Computed values

compound  symmetry  system  functional  remark  result
NbP  I41md  free-standing 1.25 nm diameter [110] nanowire, 36 atoms per repeat, as Nb18P18, 300 K, current along the wire  PBEsol on rescaled r2SCAN geometries  not checked against measurements; partly reconstructed from the ideal cut; functionals differ widely on its moments; its moments gain little, and may vanish with more k-points; the k-mesh may miscount a channel  ballistic conductance 2.63 G₀; ballistic conductance per cross-sectional area 0.170 ×10¹⁵ S/m²; ratio to the bulk's ballistic conductance per area 2.36; ratio to the bulk's conductivity (at the same constant relaxation time) 0.613
MoP  P$\bar{6}$m2  suspended 0.63 nm diameter [10$\bar{1}$0]-oriented nanowire, wire stoichiometry Mo$_{6}$P$_{6}$, 12 atoms in the 1D unit cell, temperature 300 K, axial current flow  r2SCAN meta-GGA  not checked against measurements; partly reconstructed from the ideal cut  ballistic conductance (Fermi level shifted by -0.2 eV) 2.00 G₀; ballistic conductance (Fermi level shifted by -0.1 eV) 2.00 G₀; ballistic conductance (Fermi level shifted by +0.1 eV) 1.69 G₀; ballistic conductance (Fermi level shifted by +0.2 eV) 1.00 G₀
CoAl  Pm-3m  free-standing 0.55 nm diameter [100] nanowire, 6 atoms per repeat, as Al3Co3, 300 K, current along the wire  GGA-PBEsol  not checked against measurements; its moments gain little, and may vanish with more k-points  ballistic conductance (Fermi level shifted by -0.2 eV) 4.89 G₀; ballistic conductance (Fermi level shifted by -0.1 eV) 3.92 G₀; ballistic conductance (Fermi level shifted by +0.1 eV) 3.52 G₀; ballistic conductance (Fermi level shifted by +0.2 eV) 3.85 G₀
TiSi$_{2}$  Fddd  suspended 0.79 nm diameter [001]-oriented nanowire, a shortest and c longest, Ti$_{10}$Si$_{20}$ per period, 30 atoms in total, 300 K, current parallel to the wire  r2SCAN meta-GGA  not checked against measurements; partly reconstructed from the ideal cut  ballistic conductance (Fermi level shifted by -0.2 eV) 1.68 G₀; ballistic conductance (Fermi level shifted by -0.1 eV) 1.07 G₀; ballistic conductance (Fermi level shifted by +0.1 eV) 0.866 G₀; ballistic conductance (Fermi level shifted by +0.2 eV) 1.24 G₀
NiSi$_{2}$  Fm$\bar{3}$m  suspended 0.63 nm diameter [110]-oriented nanowire, wire stoichiometry Ni$_{3}$Si$_{6}$, 9 atoms in the 1D unit cell, temperature 300 K, axial current flow  RPBE on rescaled r2SCAN geometries  not checked against measurements  ballistic conductance 4.85 G₀; ballistic conductance per cross-sectional area 1.18 ×10¹⁵ S/m²; ratio to the bulk's ballistic conductance per area 1.99; ratio to the bulk's conductivity (at the same constant relaxation time) 2.34
Rh  Fm$\bar{3}$m  suspended 0.96 nm diameter [110]-oriented nanowire, 14 atoms/cell, 300 K, I ∥ wire axis  r2SCAN meta-GGA  not checked against measurements; magnetic here, unlike the bulk, perhaps spuriously; functionals differ widely on its moments  ballistic conductance (Fermi level shifted by -0.2 eV) 16.3 G₀; ballistic conductance (Fermi level shifted by -0.1 eV) 15.7 G₀; ballistic conductance (Fermi level shifted by +0.1 eV) 14.6 G₀; ballistic conductance (Fermi level shifted by +0.2 eV) 15.0 G₀
Al  Fm-3m  free-standing 0.55 nm diameter [100] nanowire, 6 atoms per repeat, 300 K, current along the wire  RPBE on rescaled r2SCAN geometries  not checked against measurements; partly reconstructed from the ideal cut  ballistic conductance (Fermi level shifted by -0.2 eV) 5.00 G₀; ballistic conductance (Fermi level shifted by -0.1 eV) 5.00 G₀; ballistic conductance (Fermi level shifted by +0.1 eV) 5.64 G₀; ballistic conductance (Fermi level shifted by +0.2 eV) 6.06 G₀
AlIr  Pm$\bar{3}$m  suspended 0.57 nm diameter [111]-oriented nanowire, wire stoichiometry Al$_{5}$Ir$_{5}$, 10 atoms in the 1D unit cell, temperature 300 K, axial current flow  PBEsol + non-self-consistent spin-orbit coupling on rescaled r2SCAN geometries  not checked against measurements; very sensitive to the Fermi level  ballistic conductance (Fermi level shifted by -0.2 eV) 1.84 G₀; ballistic conductance (Fermi level shifted by -0.1 eV) 1.74 G₀; ballistic conductance (Fermi level shifted by +0.1 eV) 2.58 G₀; ballistic conductance (Fermi level shifted by +0.2 eV) 2.75 G₀
Au  Fm$\bar{3}$m  suspended 0.87 nm diameter [100]-oriented nanowire, 14 atoms/cell, 300 K, I ∥ wire axis  PBEsol on rescaled r2SCAN geometries  not checked against measurements; partly reconstructed from the ideal cut  ballistic conductance 7.93 G₀; ballistic conductance per cross-sectional area 1.05 ×10¹⁵ S/m²; ratio to the bulk's ballistic conductance per area 1.19; ratio to the bulk's conductivity (at the same constant relaxation time) 0.979
TaP  I4$_{1}$md  suspended 0.6 nm diameter [100]-oriented nanowire, wire stoichiometry Ta$_{3}$P$_{3}$, 6 atoms in the 1D unit cell, temperature 300 K, axial current flow  RPBE on rescaled r2SCAN geometries  not checked against measurements  ballistic conductance 5.00 G₀; ballistic conductance per cross-sectional area 1.34 ×10¹⁵ S/m²; ratio to the bulk's ballistic conductance per area 26.6; ratio to the bulk's conductivity (at the same constant relaxation time) 28.1
Mo  Im$\bar{3}$m  suspended 0.44 nm diameter [100]-oriented nanowire, 3 atoms/cell, 300 K, I ∥ wire axis  PBEsol + non-self-consistent spin-orbit coupling on rescaled r2SCAN geometries  not checked against measurements; partly reconstructed from the ideal cut; run without spin, though it may be magnetic  ballistic conductance 2.36 G₀; ballistic conductance per cross-sectional area 1.24 ×10¹⁵ S/m²; ratio to the bulk's ballistic conductance per area 0.961; ratio to the bulk's conductivity (at the same constant relaxation time) 0.301
TiSi  Pnma  suspended 0.56 nm diameter [010]-oriented nanowire, wire stoichiometry Ti$_{3}$Si$_{3}$, 6 atoms in the 1D unit cell, temperature 300 K, axial current flow  PBEsol on rescaled r2SCAN geometries  not checked against measurements  ballistic conductance (Fermi level shifted by -0.2 eV) 1.97 G₀; ballistic conductance (Fermi level shifted by -0.1 eV) 1.93 G₀; ballistic conductance (Fermi level shifted by +0.1 eV) 1.31 G₀; ballistic conductance (Fermi level shifted by +0.2 eV) 1.54 G₀
WSi2  I4/mmm  free-standing 0.63 nm diameter [001] nanowire, 18 atoms per repeat, as W6Si12, 300 K, current along the wire  PBEsol on rescaled r2SCAN geometries  not checked against measurements  ballistic conductance 3.17 G₀; ballistic conductance per cross-sectional area 0.795 ×10¹⁵ S/m²; ratio to the bulk's ballistic conductance per area 5.28; ratio to the bulk's conductivity (at the same constant relaxation time) 2.53
Pd$_{2}$Si  P$\bar{6}$2m  suspended 0.56 nm diameter [0001]-oriented nanowire, wire stoichiometry Pd$_{4}$Si$_{2}$, 6 atoms in the 1D unit cell, temperature 300 K, axial current flow  RPBE on rescaled r2SCAN geometries  not checked against measurements; partly reconstructed from the ideal cut  ballistic conductance 4.31 G₀; ballistic conductance per cross-sectional area 1.34 ×10¹⁵ S/m²; ratio to the bulk's ballistic conductance per area 2.83; ratio to the bulk's conductivity (at the same constant relaxation time) 3.94
Mo$_{2}$N  I4$_{1}$/amd  suspended 0.8 nm diameter [100]-oriented nanowire, wire stoichiometry Mo$_{12}$N$_{6}$, 18 atoms in the 1D unit cell, temperature 300 K, axial current flow  RPBE on rescaled r2SCAN geometries  not checked against measurements; partly reconstructed from the ideal cut  ballistic conductance (Fermi level shifted by -0.2 eV) 6.89 G₀; ballistic conductance (Fermi level shifted by -0.1 eV) 6.11 G₀; ballistic conductance (Fermi level shifted by +0.1 eV) 3.93 G₀; ballistic conductance (Fermi level shifted by +0.2 eV) 4.94 G₀
CoSi2  Fm-3m  free-standing 1.2 nm diameter [100] nanowire, 48 atoms per repeat, as Co16Si32, 300 K, current along the wire  r2SCAN meta-GGA  not checked against measurements; magnetic here, unlike the bulk, perhaps spuriously; functionals differ widely on its moments; its moments gain little, and may vanish with more k-points  ballistic conductance 4.62 G₀; ballistic conductance per cross-sectional area 0.317 ×10¹⁵ S/m²; ratio to the bulk's ballistic conductance per area 0.400; ratio to the bulk's conductivity (at the same constant relaxation time) 0.189; share of the ballistic conductance in the majority spin channel 58 %